First-principles data

formula & method & remark & log10 of the forward rate constant in s⁻¹ (200 °C, per site at unit coverages) & log10 of the forward rate constant in s⁻¹ (300 °C, per site at unit coverages) & log10 of the forward rate constant in s⁻¹ (400 °C, per site at unit coverages) & log10 of the backward rate constant in s⁻¹ (300 °C, per site at unit coverages) \\
\hline
conversion of adsorbed CH₃NC(CH₃)NCH and adsorbed oxygen into adsorbed CH₃NC(CH₃)NC and adsorbed OH on Ru(101̄5) & harmonic transition-state theory on r2SCAN+rVV10//rev-vdW-DF2 & the same calculation in rev-vdW-DF2 missed its lab check on barriers & -0.6 & 1.9 & 3.7 & 0.1 \\
reaction Mo(N(CH3)2)* + H* → Mo* + HN(CH3)2* on Mo(110) & harmonic transition-state theory on RPBE//rev-vdW-DF2 & the saddle is only one stage's, and another may be higher; DFT didn't follow the whole path & 1.0 & 3.2 & 4.8 & 7.6 \\